- NbRh2 (Fd-3m, no. 227): RPA@r²SCAN formation energy -0.19 eV/atom
- carbon disulphide (CS2) (P6_3/mmc, no. 194): HSE06 (remark: doubtful: it includes the strain energy of another functional's geometry) formation energy 2.01 eV/atom
- Cu6Y2Zr (P6/mmm, no. 191): AM05 (remark: doubtful: it includes the strain energy of another functional's geometry) formation energy -0.11 eV/atom
- Ge2Ni2Y (P4/nmm, no. 129): r2SCAN formation energy -0.72 eV/atom
- V3Pd7 (C2/m), spins ferromagnetic: r2SCAN formation energy -0.26 eV/atom
- AgAlLiS4Tl (I-4, no. 82): PET-OMat-S (machine-learned potential) formation energy -0.72 eV/atom
- L12 Fe3Ga: PBEsol formation energy -0.14 eV/atom
- CCr2PtW (P4/mmm, no. 123): LDA (remark: doubtful: it includes the strain energy of another functional's geometry) formation energy -0.01 eV/atom
- ZrTiO4 (I-4m2): LAK (remark: doubtful: it includes the strain energy of another functional's geometry) formation energy -3.57 eV/atom; vs observed: ZrTiO4 (Pbcn): formation enthalpy = -2024.1 kJ/mol (298 K)
- Fr2CuCl5 (P4/mmm): MS2 (remark: doubtful: it includes the strain energy of another functional's geometry) formation energy -1.27 eV/atom
- Ge14SiSn (R3m, no. 160): PET-MAD-S 1.6 (machine-learned potential) formation energy 0.02 eV/atom
- Ge6Se3SnTe4 (R3m, no. 160): optB88-vdW (remark: doubtful: it includes the strain energy of another functional's geometry) formation energy -0.22 eV/atom